Calculated properties

[HSE06] wurtzite AlN, Ti dopant on an Al site paired with a Hf dopant on an Al site, charge -1, spin 3/2, about C1 symmetry, nucleus: Al with 4 N at 1.80 to 1.91 Å, 3.2 Å from the atom with the most spin (remark: the ground state is unsure): quadrupole coupling constant CQ(²⁷Al) = 4.35 MHz, η = 0.82, net spin within the atom's Voronoi cell = 0.015 electrons, net s-electron spin within the atom's projector augmented-wave sphere = 0.006 electrons, p-orbital spin population in the atom's PAW sphere = 0.007 electrons, integrated d spin density inside the atomic PAW sphere = 0.002 electrons